1. GaN in No. 186, Be on Ga's site at the threading screw (c-type) dislocation, Burgers vector [0001], line along [0001], lowest core structure found, one defect per 10.4 Å of line: HSE06 on r²SCAN geometries (remark: not checked against measurements) lowest-formation-energy charge state in the dislocation core, EF at midgap 1 e, stable q (bulk site, EF − EV = Eg/2) -1 e, core-site defect level (+1/-1) above bulk Ev 1.96 eV, charge transition level ε(0/-1) in the bulk, relative to the VBM 0.39 eV
2. interstitially incorporated Ir in amorphous ZrO2, Fermi level at mid-gap: HSE06 on r²SCAN geometries (remark: not checked against measurements; a learned potential made the glass) charge state with the lowest formation energy 3 e
3. interstitially incorporated Co in amorphous GeS2, Fermi level at mid-gap: DFT (r2SCAN) (remark: not checked against measurements; a learned potential made the glass; the guest binds to a flaw of the glass in some cells) charge state with the lowest formation energy 0.00 e
4. ZnO in No. 186, Sn on Zn's site at the threading edge (a-type) dislocation, Burgers vector 1/3⟨11-20⟩, line along [0001], glide plane (1-100), core structure: 8 ring, one defect per 10.4 Å of line: HSE06 on r²SCAN geometries (remark: not checked against measurements) lowest-formation-energy charge state in the dislocation core, EF at midgap 2 e, stable q (bulk site, EF − EV = Eg/2) 2 e, core-site defect level (+2/0) above bulk Ev 1.99 eV, charge transition level ε(+2/+1) in the bulk, relative to the VBM 2.29 eV
5. Ir interstitial in amorphous SiOCN with an H content of 11%, Fermi level at mid-gap: DFT (r2SCAN) (remark: not checked against measurements; the glass is a bond-switching model) charge state with the lowest formation energy 0.00 e
6. Ge in No. 227, interstitial He at the Lomer edge dislocation, Burgers vector 1/2⟨110⟩, line along ⟨110⟩, glide plane (001), core structure: 5/7 ring, one defect per 16.1 Å of line: HSE06 on r²SCAN geometries (remark: not checked against measurements; an electronic state is unsure; the crystal between the cell's cores is strongly sheared) equilibrium charge state q at the dislocation core for EF = E_VBM + 12% of Eg 0.00 e, most stable charge state in the bulk with the Fermi level 12% of the way up the gap 0.00 e
7. interstitially incorporated Li in amorphous GeSe, Fermi level at mid-gap: DD-PBE0 on r²SCAN geometries (remark: not checked against measurements; a learned potential made the glass) charge state with the lowest formation energy 1 e
8. an extra Ge atom in amorphous La2O3, Fermi level at mid-gap: PBEsol on r²SCAN geometries (remark: not checked against measurements; a learned potential made the glass; this method may prefer other sites) charge state with the lowest formation energy 2 e
9. GaSb in No. 216, interstitial Zn at the Ga core of the 30° Shockley partial, Burgers vector 1/6⟨112⟩, line along ⟨110⟩, glide plane (111), core structure: glide set, with its core atoms paired along the line, one defect per 17.3 Å of line: HSE06 on r²SCAN geometries (remark: not checked against measurements; an electronic state is unsure) lowest-formation-energy charge state in the dislocation core, EF at midgap 0.00 e, stable q (bulk site, EF − EV = Eg/2) 0.00 e, core-site defect level (+2/0) above bulk Ev 0.23 eV, charge transition level ε(+2/0) in the bulk, relative to the VBM 0.02 eV
10. a-SiOₓ with x = 1.5 and one extra Ni atom, Fermi level at mid-gap: PBEsol on r²SCAN geometries (remark: not checked against measurements; the glass is a bond-switching model) charge state with the lowest formation energy 0.00 e
11. an extra W atom in amorphous In2O3, Fermi level at mid-gap: HSE06 on r²SCAN geometries (remark: not checked against measurements; a learned potential made the glass; the cell was lower at charge +4 and +5, which isn't counted) charge state with the lowest formation energy 6 e
12. GaAs in F-43m, Au on Ga's site at the As core of the 90° Shockley partial, Burgers vector 1/6⟨112⟩, line along ⟨110⟩, glide plane (111), core structure: glide set, with the double-period reconstruction, one defect per 16.0 Å of line: HSE06 on r²SCAN geometries (remark: not checked against measurements) lowest-formation-energy charge state in the dislocation core, EF at midgap -2 e, stable q (bulk site, EF − EV = Eg/2) -1 e, charge transition level ε(+1/0) in the bulk, relative to the VBM 0.02 eV, charge transition level ε(0/-1) in the bulk, relative to the VBM 0.36 eV, charge transition level ε(-1/-2) in the bulk, relative to the VBM 0.70 eV
13. SiC in No. 186, P on C's site at the Si core of the Frank partial of vacancy type, 4H polytype, Burgers vector 1/4[0001], line along ⟨11-20⟩, fault plane (0001), lowest core structure found, one defect per 12.3 Å of line: HSE06 on r²SCAN geometries (remark: not checked against measurements) lowest-formation-energy charge state in the dislocation core, EF at midgap 1 e, stable q (bulk site, EF − EV = Eg/2) 1 e
14. an extra Ir atom in amorphous Al2SiO5, Fermi level at mid-gap: DFT (r2SCAN) (remark: not checked against measurements; a learned potential made the glass) charge state with the lowest formation energy 0.00 e
15. InP in No. 216, Mn on In's site at the In core of the 90° Shockley partial, Burgers vector 1/6⟨112⟩, line along ⟨110⟩, glide plane (111), core structure: glide set, with the double-period reconstruction, one defect per 16.7 Å of line: HSE06 on r²SCAN geometries (remark: not checked against measurements) equilibrium charge state q at the dislocation core for EF = E_VBM + 64% of Eg 1 e, most stable charge state in the bulk with the Fermi level 64% of the way up the gap -1 e, charge transition level ε(0/-1) in the bulk, relative to the VBM 0.11 eV
16. interstitially incorporated Co in amorphous TiSi2O6, Fermi level at mid-gap: r²SCAN+rVV10 on r²SCAN geometries (remark: not checked against measurements; a learned potential made the glass) charge state with the lowest formation energy 2 e